r²SCAN + transition-state theory with a kT/h prefactor run on regular O atom near the interface of SiO2 on 4H-SiC(1-100), 1.3 Å into the amorphous SiO2 from interface 2, total charge +1, reaction: H in a bond of the channel → H on the interface's O (remark: one path at one site in one model; the bonds that change differ from those named; not checked against measurements) finished: log10 kf (kf in s⁻¹, ZPE-corrected) at 125 °C = 2.6, log10 kf (kf in s⁻¹, ZPE-corrected) at 400 °C = 7.0, log10 of the ZPE-corrected reverse rate constant in s⁻¹ at 125 °C = -6.4, log10 of the ZPE-corrected reverse rate constant in s⁻¹ at 400 °C = 1.7
r²SCAN + transition-state theory with a kT/h prefactor run on •Si≡O_3 centre near the Si(001)/SiO2 interface (model 2), 2.6 Å into the amorphous SiO2 from interface 1, total charge 0, reaction: Si-Cl + H2O → Si-OH + HCl (remark: one path at one site in one model; not checked against measurements) finished: log10 kf (kf in s⁻¹, ZPE-corrected) at 125 °C = -1.3, log10 kf (kf in s⁻¹, ZPE-corrected) at 400 °C = 4.7, log10 of the ZPE-corrected reverse rate constant in s⁻¹ at 125 °C = -8.0, log10 of the ZPE-corrected reverse rate constant in s⁻¹ at 400 °C = 0.8